monoclinic As₃Ca₆P(10-1) surface (#14), outermost layer 2 Ca, subsurface Ca, from the bulk band edges by HSE06 -> VBM depth below vacuum 3.67 eV
monoclinic lanthanum titanium oxide La₂Ti₄O₁₁(001) surface (#15), outermost layer 2 O, subsurface LaTiO, from the bulk band edges by HSE06 -> VBM depth below vacuum 7.22 eV
triclinic calcium zirconium nitride Ca₄ZrN₄(2-21) surface (#2), outermost layer CaN (out of Ca₄ZrN₄), subsurface Ca₃ZrN₃ (out of Ca₄ZrN₄) and Ca₄ZrN₄, from the bulk band edges by r²SCAN -> VBM depth below vacuum 2.99 eV
tetragonal niobium vanadium oxide NbV₃O₁₀(102) surface (#115), outermost layer O (out of VO), subsurface O (out of NbO₃), half a layer of O, VO₂ (out of VO₃), V and VO, from the bulk band edges by HSE06 -> VBM depth below vacuum 8.70 eV
AuGeP (C2), (110) surface, ending in P over Au, from the bulk band edges by r²SCAN -> VBM depth below vacuum 5.35 eV
LiReO4 (P-1), (01-1) surface, ending in O over 2 O, from the bulk band edges by HSE06 -> VBM depth below vacuum 9.00 eV
GeF2 (Pnma), (211) surface, ending in half a plane of F over F, from the bulk band edges by r²SCAN+rVV10 -> VBM depth below vacuum 7.21 eV
monoclinic tin molybdenum fluoride SnMoF₅(010) surface (#15), outermost layer Sn, subsurface 2 F, F, 2 F and 2 Mo, from the bulk band edges by HSE06 -> VBM depth below vacuum 5.08 eV
monoclinic Cl₉Na₂O₂Pr₄(001) surface (#11), outermost layer Cl, subsurface 2 Na, from the bulk band edges by r²SCAN (remark: 4f levels left out) -> VBM depth below vacuum 2.48 eV
double perovskite Ba₂MgO₆U(100) surface, outermost layer half a layer of Ba₂O₂, subsurface MgUO₄, from the bulk band edges by HSE06 -> VBM depth below vacuum 4.93 eV
rock-salt SrTe (Fm-3m), (100) surface, ending in SrTe over SrTe, from the bulk band edges by r²SCAN+rVV10 -> VBM depth below vacuum 4.73 eV
orthorhombic Rb₃AsO₄ (rubidium orthoarsenate) (#62), (100) surface plane, outermost layer O, subsurface 2 Rb, from the bulk band edges by HSE06 -> VBM depth below vacuum 6.38 eV
triclinic K₂O₂₆PdS₈(-111) surface (#2), outermost layer half a layer of O, subsurface O, from the bulk band edges by HSE06 -> VBM depth below vacuum 8.88 eV
monoclinic strontium silver gold oxide Sr₂AgAuO₄(201) surface (#12), outermost layer O, subsurface Sr₂AgAuO₂, from the bulk band edges by r²SCAN -> VBM depth below vacuum 4.34 eV
monoclinic Cu₂S₂Se₂SiZn(001) surface (#5), outermost layer half a layer of Zn, subsurface Se, from the bulk band edges by r²SCAN -> VBM depth below vacuum 5.15 eV
orthorhombic B₃CoLaO₇(021) surface (#67), outermost layer O, subsurface 2 Co, from the bulk band edges by r²SCAN+U -> VBM depth below vacuum 5.78 eV